Simulation summary

Crystal  System  Functional  Remark  Wave number (harmonic) [cm-1]
OH-terminated α-cristobalite SiO2(101) with 4.9 single Si-OH groups per nm²  band of the symmetric Ru-C stretch of C bonded to O and Ru (mixed with the skeletal bend at CH bonded to two C and Ru; skeletal bend at C bonded to O and Ru; one mode per cell) at the reacting site after the step Ru(chd)(CO)3 → Ru(chd)(CO)2* + CO (chd = 1,3-cyclohexadiene), cell area 1.6 nm²  r2SCAN+rVV10  such values missed their lab check in r2SCAN+rVV10; the product may have lower forms  522